formula  space group  functional  result
trigonal Ba5P2F4  P3m1, trigonal  r²SCAN  crystal density 4.66 g/cm³; energy relative to competing phases 103 meV/atom; cohesive energy 4.61 eV atom⁻¹
tetragonal Zn2CoO4  I-42d, tetragonal  r²SCAN+U  crystal density 4.94 g/cm³